Simulation summary

PET-OMAD-S (machine-learned potential) predicts that Pt2CoAl3 (P4/mmm) (-0.75% uniaxial strain along [110]) has a volume of 13.2 Å^3/atom.